{"formula": "CsRbSn2I6", "sg": "P4/mmm", "xc": "PET-OMat-S+D3(BJ) (machine-learned potential)", "remark": "without LO-TO splitting", "highest zone-center phonon [cm⁻¹]": 118}
{"formula": "Co2In2Al", "sg": "Cmce, no. 64", "xc": "PBE", "largest spin moment on one atom [μB]": 1.010}
{"formula": "ordered GeS0.5Se0.5", "sg": "P4/nmm, no. 129", "xc": "PBEsol", "formation energy [eV per atom]": -0.25}
{"formula": "Eu2Mn2RuGe5", "sg": "Ibam, no. 72", "xc": "PBE+U", "largest spin moment on one atom [μB]": 6.710}